DFT results

Compound	Symmetry	expt.	Method	Result
CsGaH4	Pnma	-	r²SCAN	formation energy -0.3 eV per atom
diamond cubic Si	Fd-3m	-	r²SCAN, with faces that PET-OMat relaxed and DFT didn't	formation energy of a 5 nm particle, from slabs that a learned potential alone relaxed 0.215 eV per atom
Li2AuBr3	C222	-	HSE	computed band gap 3.2 eV
CsRbNi2F6	Fm-3m	-	r²SCAN+U	formation energy -2.6 eV per atom
RbScW2O8	P-3m1	-	r²SCAN	magnetic moment 0.0 μB per atom
Cs3SbSe4	I-43m	-	r²SCAN+rVV10	formation energy -1.0 eV per atom
K5Se3	I4/m	-	DD-r²SCANH with spin-orbit coupling	computed band gap 2.6 eV
Na2Li3AuSb2	P6_3/mmc	-	r²SCAN	shear modulus 11 GPa; Young's modulus 29 GPa
PbSnS2	Pmc21	PbSnS2 (Pnma): optical gap 1.05 eV	HSE	computed band gap 1.2 eV
BaGdAuSe3	Cmcm	-	r²SCAN	shear modulus 23 GPa; Young's modulus 59 GPa
AgBiSnSe3	C2/m	-	HSE	computed least direct gap 0.77 eV
EuHfO3	R-3c	-	r²SCAN	density 9.25 g/cm³; energy above competing phases 9 meV/atom; cohesive energy 7.02 eV/atom